Calculated properties

r²SCAN+rVV10 predicts that the reaction [C2H5S]* + HfCp(NMe2)3 → NMe2* + [C2H5S]Hf(C5H5)(NMe2)2 (HfCp(NMe2)3 = (cyclopentadienyl)tris(dimethylamido)hafnium) at a full inhibitor layer of diethyl sulfide (bound by Et2S → C2H5S* + C2H5*; 2.5 per nm²) on bare (0001) face of ruthenium (1.57 nm² supercell) has a qB(reacting Ru, TS) from Bader charge analysis of 0.23 e, a qB(reacting S, TS) from Bader charge analysis of -0.48 e, a qB(reacting Hf, TS) from Bader charge analysis of 2.28 e and a qB(reacting N, TS) from Bader charge analysis of -1.11 e.